Simulation summary

OFR2 run on Hf₃Zr₂S₈Te₂ in P3̄m1 finished: density of states within about 0.4 eV of the Fermi level = 0.243 states/eV per atom
r2SCAN run on Li₂BaCd₂Ge₂ in R3̄m, Pb incorporated on the Ge sublattice, on 1 of 8 sublattice sites finished: lattice constant a = 4.636 Å, lattice constant c = 26.38 Å, mean distance from the doped site to its 10 nearest neighbours = 3.146 Å, change in volume per atom = 2.227 %
HSE12 run on CoNi2Zn in I4/mmm, (100) surface, 7.1 Å film (remark: doubtful: it includes the strain energy of another functional's geometry) finished: surface energy = 1.10 J/m²
r2SCAN run on Y₃Sb₂Te, film, in (101̄0) orientation,, ~11 Å slab cut parallel to {211} of the cubic parent structure, with Lu occupying the outermost Y sites finished: density of states within about 0.2 eV of the Fermi level = 0.551 states/eV per atom